Computed values

## TaGeSi [P3212]
r2SCAN results
calculated energy gap including spin-orbit interaction: 0.00 eV
measured: TaGeSi (phase not stated): band gap 0 eV (metallic, no gap)

## TiPtIn [P-62m]
r2SCAN results
calculated energy gap including spin-orbit interaction: 0.00 eV

## MgHf2ZrIr4 [R-3m]
r2SCAN results
calculated energy gap including spin-orbit interaction: 0.00 eV

## ScPd14Te [P4/mmm]
r2SCAN results
calculated energy gap including spin-orbit interaction: 0.00 eV

## Sc8BiSb5 [I-4]
r2SCAN results
calculated energy gap including spin-orbit interaction: 0.00 eV

## MnZrSnSe3 [Cmcm]
r2SCAN+rVV10 results
calculated energy gap including spin-orbit interaction: 0.00 eV

## LaIn3Bi2 [C2/c]
HSE06 results
calculated energy gap including spin-orbit interaction: 0.00 eV

## HfRuAl [P-62m]
r2SCAN results
calculated energy gap including spin-orbit interaction: 0.00 eV

## Pd6InSb [P4/mmm]
HSE06 results
calculated energy gap including spin-orbit interaction: 0.00 eV

## Mg4TaNb3N8 [R-3m]
HSE06 results
calculated energy gap including spin-orbit interaction: 0.00 eV

## BaPuTi2O6 [Pmmm]
r2SCAN+U results
calculated energy gap including spin-orbit interaction: 0.00 eV

## PrPt4B [P6/mmm]
r2SCAN results
remark: 4f levels left out
calculated energy gap including spin-orbit interaction: 0.00 eV

## Pd5ZnSb [P4/mmm]
r2SCAN results
calculated energy gap including spin-orbit interaction: 0.00 eV

## BaCoPdSb2 [P4/nmm]
r2SCAN results
calculated energy gap including spin-orbit interaction: 0.00 eV

## Au2ZnAl [P4mm]
r2SCAN results
calculated energy gap including spin-orbit interaction: 0.00 eV

## padmaite (BiPdSe)
HSE06 results
calculated energy gap including spin-orbit interaction: 0.00 eV
measured: band gap 0 eV (a metal, no gap)

## La3AuZn2 [P4/mmm]
r2SCAN results
calculated energy gap including spin-orbit interaction: 0.00 eV

## PtInSb [F-43m]
HSE06 results
calculated energy gap including spin-orbit interaction: 0.00 eV

## Hf2FeCoIr2Al2 [P-4m2]
r2SCAN results
calculated energy gap including spin-orbit interaction: 0.00 eV

## WMnRu2 [Fm-3m]
r2SCAN results
calculated energy gap including spin-orbit interaction: 0.00 eV

## TaTe3 [P21/m]
HSE06 results
calculated energy gap including spin-orbit interaction: 0.00 eV

## Hf3Ru2 [P4/mmm]
r2SCAN results
calculated energy gap including spin-orbit interaction: 0.00 eV

## Mg2IrGa [P63/mmc]
r2SCAN results
calculated energy gap including spin-orbit interaction: 0.00 eV

## MgTiCoIr [F-43m]
r2SCAN results
calculated energy gap including spin-orbit interaction: 0.00 eV